Formula; Space group; Functional; E_f [eV per atom]
Ni-Cu-Al compound NiCuAl; Cmcm; r²SCAN; -0.4
AgRb2AsS4; P-1; r²SCAN; -0.8